the gas-phase dissociative electron attachment e⁻ + TeH(OSiMe3) → Te(OSiMe3) + H⁻ was studied in ωB97M-V//ωB97X-D3(BJ) (remark: not checked against measurements), where its thermochemical reaction threshold ΔE(0 K) equals 1.80 eV.